Compound; Symmetry; Theory; Result
Cs3Na2CuAs2; P63/mmc; r²SCAN+rVV10; "principal component of the electric field gradient at the sodium site 1.63 ×10²¹ V/m²; quadrupole asymmetry parameter for sodium 0.00; magnitude of C_Q(Na) 4.10 MHz; highest-frequency Na NQR line 2.05 MHz; principal component of the electric field gradient at the copper site -11.2 ×10²¹ V/m²; quadrupole asymmetry parameter for copper 0.00"
Bi4InSr; Cmcm, No. 63; r²SCAN+rVV10; heat of formation -0.26 eV/atom
cobalt orthogermanate; R-3m, No. 166; r²SCAN+U; "average Bader volume of Co 8.6 Å^3; average Bader volume of Ge 7.9 Å^3; average Bader volume of O 11.8 Å^3"
Al12RuMn; Amm2, No. 38; r2SCAN; largest on-site spin moment (sphere-integrated) 1.08 μ_B